Simulation summary

HSE06-D3(BJ)//r²SCAN+rVV10 with a ωB97M-V cluster correction run on Ge(111), with one H on each top Ge atom, etch step (*Ge)GeF3 + HF(g) + HF(g) → *GeH + GeF4(g) + HF(g) (HF breaking the last Ge-Ge back bond, with a second HF as the proton's relay; once the site has reacted with 2 HF), 1.25 nm² cell (remark: not checked against measurements; a better way to the gas may need less; may include the relief of strain in an etched pit; other bonds change too; the product probably lies well above its usual form) finished: desorption energy of both gaseous products = 0.49 eV
rev-vdW-DF2//r²SCAN+rVV10 run on hydroxylated monoclinic ZrO2(001), with 7.5 bridging OH per nm², etch step *Zr + *OH + HCl(g) + H2O(g) → *Zr-Cl + H2O(g) + H2O(g) (HCl turning OH into H2O, with H2O as the proton's relay), 1.07 nm² cell (remark: not checked against measurements; a better way to the gas may need less) finished: desorption energy of both gaseous products = 1.74 eV
RPBE//r²SCAN+rVV10 run on SrO-terminated tetragonal SrTiO₃(001), hydroxylated with 3.3 μ2-OH (Sr–OH–Sr) and 3.3 lattice OH nm⁻², etch step *Ti + *OH + HF(g) + NH3(g) → *Ti-F + H2O(g) + NH3(g) (HF turning OH into H2O, with NH3 as the proton's relay, with its F going to Ti), periodic surface cell, 1.21 nm² in area (remark: not checked against measurements; a better way to the gas may need less; the surface is metastable, as it has a lower form) finished: desorption energy of both gaseous products = 0.67 eV
RPBE//r²SCAN+rVV10 run on (0001)-oriented α-Al₂O₃ with a hydroxylated surface containing 15.3 bridged OH groups/nm², etch step *Al + *OH + HF(g) + H2O(g) → *Al-F + H2O(g) + H2O(g) (HF turning OH into H2O, with H2O as the proton's relay), periodic surface cell, 1.37 nm² in area (remark: not checked against measurements; a better way to the gas may need less; a surface atom is also pulled from its site) finished: desorption energy of both gaseous products = 0.60 eV